DFT results

1. WO2(SeO3) (space group Cc), holes: r2SCAN with spin–orbit coupling Seebeck coefficient at 600 K and a carrier concentration of 1e+18 cm⁻³ 736 μV K⁻¹, Seebeck coefficient at 600 K and a carrier concentration of 1e+19 cm⁻³ 537 μV K⁻¹, Seebeck coefficient at 600 K and a carrier concentration of 1e+20 cm⁻³ 340 μV K⁻¹, Seebeck coefficient at 600 K and a carrier concentration of 1e+21 cm⁻³ 148 μV K⁻¹
2. zinc aluminum oxide (ZnAl4O7) (space group C2/c, monoclinic), electrons in the conduction band: r2SCAN with spin–orbit coupling Seebeck coefficient at 600 K and a carrier concentration of 1e+18 cm⁻³ -470 μV K⁻¹, Seebeck coefficient at 600 K and a carrier concentration of 1e+19 cm⁻³ -276 μV K⁻¹, Seebeck coefficient at 600 K and a carrier concentration of 1e+20 cm⁻³ -108 μV K⁻¹
3. AlAg2BO4 (space group I-4, tetragonal), holes in the valence band: HSE06 with spin–orbit coupling (remark: The holes are so heavy that they may hop rather than move in bands, which the calculation assumes) Seebeck coefficient at 600 K and a carrier concentration of 1e+18 cm⁻³ 866 μV K⁻¹, Seebeck coefficient at 600 K and a carrier concentration of 1e+19 cm⁻³ 668 μV K⁻¹, Seebeck coefficient at 600 K and a carrier concentration of 1e+20 cm⁻³ 470 μV K⁻¹, Seebeck coefficient at 600 K and a carrier concentration of 1e+21 cm⁻³ 270 μV K⁻¹
4. Y3AuO6 (space group P-1), electrons: HSE06 with spin–orbit coupling Seebeck coefficient at 600 K and a carrier concentration of 1e+18 cm⁻³ -712 μV K⁻¹, Seebeck coefficient at 600 K and a carrier concentration of 1e+19 cm⁻³ -514 μV K⁻¹, Seebeck coefficient at 600 K and a carrier concentration of 1e+20 cm⁻³ -315 μV K⁻¹, Seebeck coefficient at 600 K and a carrier concentration of 1e+21 cm⁻³ -122 μV K⁻¹
5. Hg2GeSiAs4 (space group I-4, tetragonal), electrons in the conduction band: r2SCAN with spin–orbit coupling (remark: The undoped crystal's own electrons and holes change the coefficient by 10 μV/K or more up to 10¹⁸ per cm³ at 300 K, up to 10¹⁸ at 600 K and up to 10¹⁹ at 900 K, and the second set's often at heavier doping and lower temperature too. Those values hang on the gap, and on giving electrons and holes the same relaxation time. r2SCAN usually makes a gap too narrow) Seebeck coefficient at 600 K and a carrier concentration of 1e+18 cm⁻³ -55 μV K⁻¹, Seebeck coefficient at 600 K and a carrier concentration of 1e+19 cm⁻³ -75 μV K⁻¹
6. KHgF3 (space group Pm-3m), electrons: HSE06 with spin–orbit coupling Seebeck coefficient at 600 K and a carrier concentration of 1e+18 cm⁻³ -462 μV K⁻¹, Seebeck coefficient at 600 K and a carrier concentration of 1e+19 cm⁻³ -268 μV K⁻¹, Seebeck coefficient at 600 K and a carrier concentration of 1e+20 cm⁻³ -102 μV K⁻¹
7. TaAgTeO6 (space group P-31c, trigonal), holes in the valence band: HSE06 with spin–orbit coupling Seebeck coefficient at 600 K and a carrier concentration of 1e+18 cm⁻³ 770 μV K⁻¹, Seebeck coefficient at 600 K and a carrier concentration of 1e+19 cm⁻³ 572 μV K⁻¹, Seebeck coefficient at 600 K and a carrier concentration of 1e+20 cm⁻³ 374 μV K⁻¹, Seebeck coefficient at 600 K and a carrier concentration of 1e+21 cm⁻³ 185 μV K⁻¹
8. lanthanum scandium molybdenum oxide (LaScMoO6) (space group P312, trigonal), electrons in the conduction band: HSE06 with spin–orbit coupling Seebeck coefficient at 600 K and a carrier concentration of 1e+18 cm⁻³ -757 μV K⁻¹, Seebeck coefficient at 600 K and a carrier concentration of 1e+19 cm⁻³ -559 μV K⁻¹, Seebeck coefficient at 600 K and a carrier concentration of 1e+20 cm⁻³ -362 μV K⁻¹, Seebeck coefficient at 600 K and a carrier concentration of 1e+21 cm⁻³ -182 μV K⁻¹
9. RhSbS (space group P213, cubic), electrons in the conduction band: HSE06 with spin–orbit coupling Seebeck coefficient at 600 K and a carrier concentration of 1e+18 cm⁻³ -765 μV K⁻¹, Seebeck coefficient at 600 K and a carrier concentration of 1e+19 cm⁻³ -566 μV K⁻¹, Seebeck coefficient at 600 K and a carrier concentration of 1e+20 cm⁻³ -369 μV K⁻¹, Seebeck coefficient at 600 K and a carrier concentration of 1e+21 cm⁻³ -180 μV K⁻¹
10. CuBe2GaTe4 (space group I-42m), electrons: r2SCAN with spin–orbit coupling (remark: The undoped crystal's own electrons and holes change the coefficient by 10 μV/K or more up to 10¹⁸ per cm³ at 900 K, and the second set's often at heavier doping and lower temperature too. Those values hang on the gap, and on giving electrons and holes the same relaxation time. r2SCAN usually makes a gap too narrow. HSE06 gives these bands a gap of 1.37 eV) Seebeck coefficient at 600 K and a carrier concentration of 1e+18 cm⁻³ -457 μV K⁻¹, Seebeck coefficient at 600 K and a carrier concentration of 1e+19 cm⁻³ -264 μV K⁻¹, Seebeck coefficient at 600 K and a carrier concentration of 1e+20 cm⁻³ -107 μV K⁻¹
11. Ag2MgP2S6 (space group C2/c), holes: r2SCAN with spin–orbit coupling Seebeck coefficient at 600 K and a carrier concentration of 1e+18 cm⁻³ 735 μV K⁻¹, Seebeck coefficient at 600 K and a carrier concentration of 1e+19 cm⁻³ 537 μV K⁻¹, Seebeck coefficient at 600 K and a carrier concentration of 1e+20 cm⁻³ 342 μV K⁻¹, Seebeck coefficient at 600 K and a carrier concentration of 1e+21 cm⁻³ 162 μV K⁻¹
12. MgCd3S4 (space group P-43m), electrons: HSE06 with spin–orbit coupling Seebeck coefficient at 600 K and a carrier concentration of 1e+18 cm⁻³ -382 μV K⁻¹, Seebeck coefficient at 600 K and a carrier concentration of 1e+19 cm⁻³ -195 μV K⁻¹, Seebeck coefficient at 600 K and a carrier concentration of 1e+20 cm⁻³ -62 μV K⁻¹
13. Cu2AgSbS4 (space group I-42m, tetragonal), holes in the valence band: r2SCAN with spin–orbit coupling (remark: The undoped crystal's own electrons and holes change the coefficient by 10 μV/K or more up to 10¹⁹ per cm³ at 300 K, up to 10²⁰ at 600 K and up to 10²⁰ at 900 K, and the second set's often at heavier doping and lower temperature too. Those values, of which some even have their sign reversed, hang on the gap, and on giving electrons and holes the same relaxation time. r2SCAN usually makes a gap too narrow. HSE06 gives these bands a gap of 0.72 eV) Seebeck coefficient at 600 K and a carrier concentration of 1e+18 cm⁻³ -32 μV K⁻¹, Seebeck coefficient at 600 K and a carrier concentration of 1e+19 cm⁻³ 45 μV K⁻¹, Seebeck coefficient at 600 K and a carrier concentration of 1e+20 cm⁻³ 238 μV K⁻¹, Seebeck coefficient at 600 K and a carrier concentration of 1e+21 cm⁻³ 123 μV K⁻¹
14. PtS (platinum monosulfide) (space group P42/m, tetragonal), holes in the valence band: r2SCAN with spin–orbit coupling (remark: The undoped crystal's own electrons and holes change the coefficient by 10 μV/K or more up to 10¹⁹ per cm³ at 600 K and up to 10²⁰ at 900 K, and the second set's often at heavier doping and lower temperature too. Those values, of which some even have their sign reversed, hang on the gap, and on giving electrons and holes the same relaxation time. r2SCAN usually makes a gap too narrow. HSE06 gives these bands a gap of 1.19 eV) Seebeck coefficient at 600 K and a carrier concentration of 1e+18 cm⁻³ -29 μV K⁻¹, Seebeck coefficient at 600 K and a carrier concentration of 1e+19 cm⁻³ 385 μV K⁻¹, Seebeck coefficient at 600 K and a carrier concentration of 1e+20 cm⁻³ 379 μV K⁻¹, Seebeck coefficient at 600 K and a carrier concentration of 1e+21 cm⁻³ 190 μV K⁻¹
15. Ruddlesden-Popper HfSr2O4 (space group I4/mmm, tetragonal), holes in the valence band: HSE06 with spin–orbit coupling Seebeck coefficient at 600 K and a carrier concentration of 1e+18 cm⁻³ 747 μV K⁻¹, Seebeck coefficient at 600 K and a carrier concentration of 1e+19 cm⁻³ 549 μV K⁻¹, Seebeck coefficient at 600 K and a carrier concentration of 1e+20 cm⁻³ 352 μV K⁻¹, Seebeck coefficient at 600 K and a carrier concentration of 1e+21 cm⁻³ 173 μV K⁻¹
16. half-Heusler IrTiSb, holes in the valence band: r2SCAN with spin–orbit coupling (remark: The undoped crystal's own electrons and holes change the coefficient by 10 μV/K or more up to 10¹⁹ per cm³ at 900 K, and the second set's often at heavier doping and lower temperature too. Those values hang on the gap, and on giving electrons and holes the same relaxation time. HSE06 gives these bands a gap of 1.59 eV) Seebeck coefficient at 600 K and a carrier concentration of 1e+18 cm⁻³ 669 μV K⁻¹, Seebeck coefficient at 600 K and a carrier concentration of 1e+19 cm⁻³ 472 μV K⁻¹, Seebeck coefficient at 600 K and a carrier concentration of 1e+20 cm⁻³ 280 μV K⁻¹, Seebeck coefficient at 600 K and a carrier concentration of 1e+21 cm⁻³ 130 μV K⁻¹
17. Lu2O3 (space group Ia-3), electrons: r2SCAN with spin–orbit coupling Seebeck coefficient at 600 K and a carrier concentration of 1e+18 cm⁻³ -480 μV K⁻¹, Seebeck coefficient at 600 K and a carrier concentration of 1e+19 cm⁻³ -285 μV K⁻¹, Seebeck coefficient at 600 K and a carrier concentration of 1e+20 cm⁻³ -114 μV K⁻¹
18. TiSrGeO5 (space group P21/c, monoclinic), electrons in the conduction band: HSE06 with spin–orbit coupling Seebeck coefficient at 600 K and a carrier concentration of 1e+18 cm⁻³ -672 μV K⁻¹, Seebeck coefficient at 600 K and a carrier concentration of 1e+19 cm⁻³ -474 μV K⁻¹, Seebeck coefficient at 600 K and a carrier concentration of 1e+20 cm⁻³ -284 μV K⁻¹, Seebeck coefficient at 600 K and a carrier concentration of 1e+21 cm⁻³ -130 μV K⁻¹
19. RbAuF4 (rubidium tetrafluoroaurate) (space group I4/mcm, tetragonal), holes in the valence band: HSE06 with spin–orbit coupling (remark: The holes are so heavy that they may hop rather than move in bands, which the calculation assumes) Seebeck coefficient at 600 K and a carrier concentration of 1e+18 cm⁻³ 838 μV K⁻¹, Seebeck coefficient at 600 K and a carrier concentration of 1e+19 cm⁻³ 639 μV K⁻¹, Seebeck coefficient at 600 K and a carrier concentration of 1e+20 cm⁻³ 440 μV K⁻¹, Seebeck coefficient at 600 K and a carrier concentration of 1e+21 cm⁻³ 238 μV K⁻¹
20. zirconium platinum antimonide (Zr3Pt4Sb4) (space group I-42m, tetragonal), holes in the valence band: HSE06 with spin–orbit coupling Seebeck coefficient at 600 K and a carrier concentration of 1e+18 cm⁻³ 648 μV K⁻¹, Seebeck coefficient at 600 K and a carrier concentration of 1e+19 cm⁻³ 451 μV K⁻¹, Seebeck coefficient at 600 K and a carrier concentration of 1e+20 cm⁻³ 262 μV K⁻¹, Seebeck coefficient at 600 K and a carrier concentration of 1e+21 cm⁻³ 100 μV K⁻¹
21. BiF5 (bismuth pentafluoride) (space group I4/m, tetragonal), holes in the valence band: r2SCAN with spin–orbit coupling (remark: The holes are so heavy that they may hop rather than move in bands, which the calculation assumes) Seebeck coefficient at 600 K and a carrier concentration of 1e+18 cm⁻³ 900 μV K⁻¹, Seebeck coefficient at 600 K and a carrier concentration of 1e+19 cm⁻³ 702 μV K⁻¹, Seebeck coefficient at 600 K and a carrier concentration of 1e+20 cm⁻³ 504 μV K⁻¹, Seebeck coefficient at 600 K and a carrier concentration of 1e+21 cm⁻³ 306 μV K⁻¹
22. Ba5As2OS (space group Cmc21, orthorhombic), holes in the valence band: HSE06 with spin–orbit coupling Seebeck coefficient at 600 K and a carrier concentration of 1e+18 cm⁻³ 507 μV K⁻¹, Seebeck coefficient at 600 K and a carrier concentration of 1e+19 cm⁻³ 311 μV K⁻¹, Seebeck coefficient at 600 K and a carrier concentration of 1e+20 cm⁻³ 134 μV K⁻¹, Seebeck coefficient at 600 K and a carrier concentration of 1e+21 cm⁻³ 46 μV K⁻¹
23. yttrium copper indium oxide (YCu2InO4) (space group P-3m1, trigonal), holes in the valence band: HSE06 with spin–orbit coupling Seebeck coefficient at 600 K and a carrier concentration of 1e+18 cm⁻³ 834 μV K⁻¹, Seebeck coefficient at 600 K and a carrier concentration of 1e+19 cm⁻³ 636 μV K⁻¹, Seebeck coefficient at 600 K and a carrier concentration of 1e+20 cm⁻³ 438 μV K⁻¹, Seebeck coefficient at 600 K and a carrier concentration of 1e+21 cm⁻³ 242 μV K⁻¹
24. C6H4Ag2N4 (space group P21/c, monoclinic), electrons in the conduction band: HSE06 with spin–orbit coupling Seebeck coefficient at 600 K and a carrier concentration of 1e+18 cm⁻³ -651 μV K⁻¹, Seebeck coefficient at 600 K and a carrier concentration of 1e+19 cm⁻³ -452 μV K⁻¹, Seebeck coefficient at 600 K and a carrier concentration of 1e+20 cm⁻³ -254 μV K⁻¹, Seebeck coefficient at 600 K and a carrier concentration of 1e+21 cm⁻³ -69 μV K⁻¹
25. Ba3Si6O9N4 (space group P3, trigonal), holes in the valence band: HSE06 with spin–orbit coupling (remark: The holes are so heavy that they may hop rather than move in bands, which the calculation assumes) Seebeck coefficient at 600 K and a carrier concentration of 1e+18 cm⁻³ 784 μV K⁻¹, Seebeck coefficient at 600 K and a carrier concentration of 1e+19 cm⁻³ 585 μV K⁻¹, Seebeck coefficient at 600 K and a carrier concentration of 1e+20 cm⁻³ 386 μV K⁻¹, Seebeck coefficient at 600 K and a carrier concentration of 1e+21 cm⁻³ 182 μV K⁻¹
26. TeSe2 (space group P-3m1, trigonal), holes in the valence band: r2SCAN with spin–orbit coupling (remark: The undoped crystal's own electrons and holes change the coefficient by 10 μV/K or more up to 10¹⁹ per cm³ at 300 K, up to 10²⁰ at 600 K and up to 10²⁰ at 900 K, and the second set's often at heavier doping and lower temperature too. Those values hang on the gap, and on giving electrons and holes the same relaxation time. r2SCAN usually makes a gap too narrow. HSE06 gives these bands a gap of 0.15 eV) Seebeck coefficient at 600 K and a carrier concentration of 1e+18 cm⁻³ 39 μV K⁻¹, Seebeck coefficient at 600 K and a carrier concentration of 1e+19 cm⁻³ 150 μV K⁻¹, Seebeck coefficient at 600 K and a carrier concentration of 1e+20 cm⁻³ 273 μV K⁻¹, Seebeck coefficient at 600 K and a carrier concentration of 1e+21 cm⁻³ 139 μV K⁻¹
27. PdP2O6 (space group C2/c), electrons: HSE06 with spin–orbit coupling Seebeck coefficient at 600 K and a carrier concentration of 1e+18 cm⁻³ -766 μV K⁻¹, Seebeck coefficient at 600 K and a carrier concentration of 1e+19 cm⁻³ -568 μV K⁻¹, Seebeck coefficient at 600 K and a carrier concentration of 1e+20 cm⁻³ -370 μV K⁻¹, Seebeck coefficient at 600 K and a carrier concentration of 1e+21 cm⁻³ -176 μV K⁻¹
28. ordered Ga1.5Al0.5O3 (space group R-3, rhombohedral), electrons in the conduction band: r2SCAN with spin–orbit coupling Seebeck coefficient at 600 K and a carrier concentration of 1e+18 cm⁻³ -427 μV K⁻¹, Seebeck coefficient at 600 K and a carrier concentration of 1e+19 cm⁻³ -235 μV K⁻¹, Seebeck coefficient at 600 K and a carrier concentration of 1e+20 cm⁻³ -82 μV K⁻¹
29. yttrium molybdenum oxide (Y2Mo4O15) (space group P21/c, monoclinic), electrons in the conduction band: r2SCAN with spin–orbit coupling Seebeck coefficient at 600 K and a carrier concentration of 1e+18 cm⁻³ -705 μV K⁻¹, Seebeck coefficient at 600 K and a carrier concentration of 1e+19 cm⁻³ -507 μV K⁻¹, Seebeck coefficient at 600 K and a carrier concentration of 1e+20 cm⁻³ -309 μV K⁻¹, Seebeck coefficient at 600 K and a carrier concentration of 1e+21 cm⁻³ -115 μV K⁻¹
30. Ca6Se5S (space group C2/m, monoclinic), holes in the valence band: r2SCAN with spin–orbit coupling Seebeck coefficient at 600 K and a carrier concentration of 1e+18 cm⁻³ 585 μV K⁻¹, Seebeck coefficient at 600 K and a carrier concentration of 1e+19 cm⁻³ 387 μV K⁻¹, Seebeck coefficient at 600 K and a carrier concentration of 1e+20 cm⁻³ 200 μV K⁻¹, Seebeck coefficient at 600 K and a carrier concentration of 1e+21 cm⁻³ 74 μV K⁻¹
31. thenardite-type cadmium orthosilicate, electrons in the conduction band: r2SCAN with spin–orbit coupling Seebeck coefficient at 600 K and a carrier concentration of 1e+18 cm⁻³ -436 μV K⁻¹, Seebeck coefficient at 600 K and a carrier concentration of 1e+19 cm⁻³ -243 μV K⁻¹, Seebeck coefficient at 600 K and a carrier concentration of 1e+20 cm⁻³ -87 μV K⁻¹
32. IO2F (iodyl fluoride) (space group P212121, orthorhombic), electrons in the conduction band: HSE06 with spin–orbit coupling Seebeck coefficient at 600 K and a carrier concentration of 1e+18 cm⁻³ -608 μV K⁻¹, Seebeck coefficient at 600 K and a carrier concentration of 1e+19 cm⁻³ -410 μV K⁻¹, Seebeck coefficient at 600 K and a carrier concentration of 1e+20 cm⁻³ -214 μV K⁻¹, Seebeck coefficient at 600 K and a carrier concentration of 1e+21 cm⁻³ -67 μV K⁻¹